GGA-PBEsol gives Hf2ZrInC (P4/mmm) a V/N of 18.1 Å³ per atom.

In experiments on Ca3 O8 P2 (phase not stated), the refractive index is 1.629 (at 589 nm). GGA-PBEsol gives Ca3 O8 P2 (C2/m) (remark: doubtful: it relaxed to a cell whose proportions differ from the given one's by over 8%) a lowest optical phonon frequency at Γ (imaginary shown as negative) of -67.46 cm-1, a mean high-frequency relative permittivity of 3.290 and a zero-frequency electronic refractive index (directional average) of 1.814.

Measurements on Ni3Fe (Pm-3m) find an ordered moment of 2.97 μB (Cu3Au type, for Fe, ordered, neutron diffraction). LDA predicts that L12 Ni$_{3}$Fe has a N(E) within ~0.2 eV of E$_{F}$ of 0.717 states/eV per atom, a ⟨v$_{F}$⟩ of 3.083 10⁵ m/s, a spin polarization ratio near the Fermi energy of -57.49 % and a largest atomic spin magnetic moment of 3.010 μB.

AFQMC predicts that B2Al2NP3 (C2) has an atomisation energy per atom of 4.797 eV atom⁻¹.

r²SCAN predicts that Mo1 Ta4 Ti1 (C2/m) ([100] axis strained uniaxially by -0.75%) has a N(E) within ~0.2 eV of E$_{F}$ of 1.219 states/eV per atom, a strain energy of 0.546 meV/atom and a uniaxial stress (tension positive) of -1.335 GPa.

GGA-PBEsol predicts that SrLa2Zn3 (P4/mmm) has a V/N of 26.1 Å³ per atom.

HSE gives Ag1 Al1 La1 Y1 (P4mm) (in the unit cell of LaYAgZn) a computed bandgap of 0.00 eV.

HSE gives Sr3Ga2As4 (C2/m) a N(E) within ~0.2 eV of E$_{F}$ of 0.036 states/eV per atom.

LDA gives Ag2 Cd1 Ge1 S2 Te2 (Fmm2) a lowest optical phonon frequency at Γ (imaginary shown as negative) of 16.17 cm-1.

GGA-PBEsol predicts that Ba2 Li2 S5 Zr1 (C2/m) (ε$_{biax}$ = +0.5% in the (001) plane) has a computed smallest direct gap of 1.179 eV.

r2SCAN+rVV10 gives FeCr2S4 (C2/m) (at 12 GPa) a N(E) within ~0.2 eV of E$_{F}$ of 0.481 states/eV per atom.

r²SCAN gives β-MoGe$_{2}$ (I4/mmm) ([100] axis strained uniaxially by -1.2%) a lowest optical phonon frequency at Γ (imaginary shown as negative) of 190.3 cm-1.